trigonal LiLaAl4Si4 [P-3m1] by r2SCAN => volume 20.5 Å^3/atom